Within SCAN+rVV10, the (11-20) surface of FeCoPt in P-6m2 (10.2 Å film) is found to have a density of states within about 0.2 eV of the Fermi energy of 0.645 states/eV per atom, a degree of spin polarisation around EF of -58.19 % and a highest spin moment of any atom of 3.182 μB.
ScZr5Rh6 in Cmmm was studied in r2SCAN+SOC, where its calculated energy gap equals 0.0 eV.
Within DFT (PBEsol), Cr_Ta in perovskite KTaO3 (x_Cr = 12.5%) is found to have a total magnetic moment per cell of 0.998 μB and a highest spin moment of any atom of 0.912 μB.
V_Te^{0} in tetragonal YAsTe in P4/nmm (48 atoms per supercell, pure elements as reference) was studied in SevenNet-l3i5 (machine-learned potential), where its formation energy equals 1.3 eV.